DFT results

crystal, case, functional, remark, result
Si on C's site near the interface of SiO2 on the polar faces of 4H-SiC, "1.1 Å into the 4H-SiC from interface 1, the Si face, (0001), of 4H-SiC against SiO2, at a site bonded to 4 Si", HSE06, one site in one model, "net spin moment (charge state +2) 0.00 μB; length of the Si atom's shortest bond, to O (charge state +2) 1.82 Å; intrinsic atomic orbital (IAO) charge of the Si atom (charge state +2) 0.21 e"
interstitial O near the a-SiO2/a-InGaZnO4 interface, "3.0 Å into the amorphous InGaZnO4 from interface 2, bonded to 1 In + 1 O at charge +1, bonded to 3 In at charge -2", HSE06, one site in one model, "net spin moment (charge state 0) 0.00 μB; length of the O atom's shortest bond, to O (charge state 0) 1.437 Å; intrinsic atomic orbital (IAO) charge of the O atom (charge state 0) -0.48 e"
Si dangling bond (backed by two Si and one O) near the interface of SiO2 on Si(001) under 1.5% biaxial tension, 0.8 Å into the Si from interface 2, HSE06, one site in one model, "net spin moment (charge state 0) 1 μB; length of the Si atom's shortest bond, to O (charge state 0) 1.638 Å; intrinsic atomic orbital (IAO) charge of the Si atom (charge state 0) 0.54 e; largest Hirshfeld spin of one atom, on Si (charge state 0) 0.54 μB"
regular Si-Si bond site in the near-interface region of SiO2 on (001)-oriented Si0.75Ge0.25 pseudomorphically strained to Si, "1.6 Å into the Si0.75Ge0.25 from interface 1, at a site bonded to 1 O + 3 Si", HSE06, one site in one model, "net spin moment (charge state 0) 0.00 μB; shortest distance across the vacancy, Si-Si (charge state 0) 2.33 Å"
Si_db + H (site back-bonded to three Si) near the interface of an Al2O3 film on a Si(001) substrate, "0.9 Å into the Si from interface 1, the upper (001) face of Si against Al2O3", HSE06, one site in one model, net spin moment (charge state 0) 0.00 μB
V_O with added H near the a-Al2O3/a-SiO2 interface, 1.2 Å into the amorphous Al2O3 from interface 1, HSE06, one site in one model, "net spin moment (charge state +1) 0.00 μB; length of the H atom's shortest bond, to Al (charge state +1) 1.687 Å; intrinsic atomic orbital (IAO) charge of the H atom (charge state +1) -0.28 e"
Si_Ga-H complex near the a-Al2O3/a-InGa3Zn2O8 interface, 2.0 Å into the amorphous InGa3Zn2O8 from interface 1, HSE06, one site in one model; the passivant doesn't stay bonded at the defect; its depth differs with its charge, net spin moment (charge state +2) 0.00 μB
"Si₂Ge≡Si• centre near the HfO2/SiO2/Si0.75Ge0.25(001) interface, Si0.75Ge0.25 pseudomorphically strained to Si", "0.5 Å into the Si0.75Ge0.25 from interface 1, the upper (001) face of Si0.75Ge0.25 against SiO2", HSE06, one site in one model, "net spin moment (charge state +1) 0.00 μB; length of the Si atom's shortest bond, to Ge (charge state +1) 2.334 Å; intrinsic atomic orbital (IAO) charge of the Si atom (charge state +1) 0.16 e"